Simulation summary

According to DFT (PBE), LiIrZnAl intermetallic [F-43m, No. 216] has an energy of formation of -0.54 eV per atom.

According to PBEsol, Reuss's bound at 300 K, TiRh6Ir3 intermetallic [C2/m, No. 12] has a Reuss bulk modulus at 300 K by PBEsol of 294.4 GPa.

At the r²SCAN+rVV10 level, F4 Ge1 Sr1 [P4/nmm, No. 129] shows a net moment of 0.00 μB per atom.

At the hybrid DFT (HSE06) level, the thallium cadmium selenide Tl2CdSe2 [Ibam, No. 72] shows a calculated least direct gap of 1.47 eV.